First-principles data

crystal  symmetry  system  functional  result
YMnCo4  F-43m, #216  neutral Y-on-Mn antisite, calculated in a cell of 24 atoms  PBEsol+DMFT  largest lasting moment of a d shell in the paramagnet 3.793 μB; largest instantaneous moment of a d shell 3.901 μB
rock-salt YP  Fm-3m  neutral H interstitial, 32-atom cell, Y-rich  DFT (r2SCAN)  formation energy 0.68 eV